DFT results

SnGe7 (C2/m), neutral germanium-site vacancy (V_Ge) (site 5 of 5), 32-atom cell, Ge-rich by r2SCAN (remark: doubtful: a label or description may not fit the structure that was computed) => E_f 2.15 eV
Mn2Cr3AlSe8 (R-3m), neutral Mn-on-Cr antisite, 28-atom cell, from the pure elements by PBEsol => E_f 0.49 eV